DFT results

Crystal; Case; Method; Remark; Substitution energy [eV]
delta′-NbN; oxygen-on-nitrogen substitution, on 1 of 18 sublattice sites; DFT-r2SCAN; doubtful: it includes the strain energy of another functional's geometry; -0.97